| crystal | symmetry | functional | mixing enthalpy with respect to I-42m Hg3ZnSe4 and I-42m Cd3ZnSe4 [meV/atom] |
|---|---|---|---|
| Cd2HgZnSe4 | I-4, #82 | DFT-LDA | 1.889 |